First-principles data

Q: What does HSE06 give for an O vacancy with added 2 H near the interface of monoclinic HfO2(001) on amorphous SiO2 (1.5 Å into the monoclinic HfO2 from interface 1) (remark: one site in one model; the passivant doesn't stay bonded at the defect; includes a wider rearrangement of the stack; its depth differs with its charge; this method missed its lab check)?
A: The transition level above valence band of monoclinic HfO2 (+4/+2) is 2.26 eV.